Computed values

HCl (I4mm), at p = 1.5 GPa | DD-RSH-CAM | calculated direct gap Eg,dir: 9.102 eV
Pb5ZnS3Te3 (P3m1), same cell size and shape as Pb5CdS3Te3 | DFT (PBEsol) | median of the energy distribution of optical transitions: 2.276 eV